{"formula": "amorphous Al2O3 with 7.2 OH/nm²", "case": "inhibitor layer of ethanol (bound by EtOH + OH* → C2H5O* + H2O), surface cell area 1.11 nm², 0.9 molecules nm⁻²", "xc": "r2SCAN+rVV10", "remark": "one patch of a glass that a learned potential made; the slab has a lower form", "mean interatomic distance of the O-Al bonds to the surface [Å]": 1.86, "average Bader charge on each molecule's largest adsorbed fragment [e]": -0.87, "change in surface dipole moment per simulation cell from the uninhibited surface (positive when its positive end faces outward) [e Å]": 0.06}